{"compound": "Mg3Cd4Hg2Zn3S12", "space_group": "P31m, #157", "method": "DFT-LDA", "mean electron mass [electron masses]": 0.14}
{"compound": "K4HgP2", "space_group": "R-3m, #166", "system": "Ba_K (9-fold site), 6.25% Ba-doped, under +0.8% (0001) epitaxial strain", "method": "PBE+D3", "remark": "doubtful: the moment doesn't fit the electron count, so bands are partly filled on this k-mesh", "net spin moment of the cell [μB]": 0.700, "largest spin moment on one atom [μB]": 0.120}
{"compound": "MnTe", "space_group": "P63/mmc", "system": "(11-20) surface, 4.1 Å film", "method": "GGA-PBEsol", "remark": "not the ground state", "mean distance to the nearest neighbour [Å]": 2.706, "distance between the film's outermost nuclei [Å]": 2.917, "shortest distance between two atoms [Å]": 2.706}
{"compound": "HfTa2Mo2C5", "space_group": "C2/m, #12", "system": "V_Ta×, 30 atoms per supercell", "method": "RPBE", "density of states within about 0.4 eV of the Fermi level [states/eV per atom]": 0.368}
{"compound": "zinc-blende magnesium selenide", "space_group": "F-43m, #216", "method": "GGA-PBEsol", "hole mass (harmonic mean over directions) [m_e]": 0.492, "highest zone-centre vibration of the computed cell [cm⁻¹]": 314.8}
{"compound": "WSSe", "space_group": "P-3m1, #164", "system": "2D sheet, 1L nanosheet", "method": "PBE+D3(BJ)", "energy of formation [eV per atom]": -0.6}
{"compound": "MnSe", "space_group": "R-3m", "system": "Sb substituting for Mn, 1 in 14", "method": "GGA-PBEsol", "substitution energy [eV]": 1.3}
{"compound": "InGa2Se3", "space_group": "P3m1, #156", "system": "V_Ga× (site 1 of 4), 36 atoms per supercell", "method": "PBE+D3(BJ)", "mean outward shift of the defect site's first shell of neighbours [Å]": -0.593, "largest shift of a host atom [Å]": 1.198}
{"compound": "Ge5Si7", "space_group": "P3m1, #156", "system": "Ge_Si× (site 4 of 7), 48 atoms per supercell", "method": "PBE0@PBE", "remark": "doubtful: the k-points may have missed a band edge, or a crossing of bands", "calculated widest gap near the Fermi level [eV]": 1.643, "calculated gap between filled and empty levels [eV]": 1.643}
{"compound": "Ti2NbRu3", "space_group": "Cmmm, #65", "method": "GGA-PBEsol", "volume [Å³ per atom]": 15}
{"compound": "C15 CaAl2", "system": "V_Al×, 24-atom cell, Al-rich growth conditions", "method": "SevenNet-l3i5 (machine-learned potential)", "defect formation energy [eV]": 1.0}
{"compound": "Cu2InGaO4", "space_group": "P-3m1", "system": "(10-10) surface, 13.6 Å film", "method": "GGA-PBEsol", "ionization potential [eV]": 5.0}
{"compound": "(1 0 0) LaScAl2O6 surface", "space_group": "Imm2, #44", "system": "film 8.0 angstroms in thickness", "method": "r2SCAN meta-GGA", "electron affinity [eV]": 2.8}
{"compound": "(1 0 0) Si5C2Ge3 surface", "space_group": "I-4m2, #119", "system": "film 5.4 angstroms in thickness", "method": "GGA-PBEsol", "mean distance to the nearest neighbour [Å]": 2.154, "distance between the film's outermost nuclei [Å]": 4.708, "shortest distance between two atoms [Å]": 1.861}
{"compound": "Pt2Si3C3Sn2", "space_group": "P3m1, #156", "method": "GGA-PBEsol", "lattice constant a [Å]": 3.203, "lattice constant c [Å]": 16.56}
{"compound": "FeCuIr4Se8", "space_group": "F-43m, #216", "method": "HSE06 hybrid DFT", "remark": "not the ground state", "largest spin moment on one atom [μB]": 3.702}